Calculated properties

With r2SCAN+rVV10, we obtain for the reaction HfCl4 → HfCl3* + Cl* at a full inhibitor layer of pinacolborane (bound by HBpin → BC6H12O2* + ½ H2; 2.7 per nm²), less one molecule per cell, on bare copper(111) (1.48 nm² cell) (remark: an unconfirmed saddle; the inhibitors move aside, over an unknown barrier) a reacting Hf-Cl distance at the transition state of 3.20 Å and a reacting Cl-Cu distance at the transition state of 2.37 Å.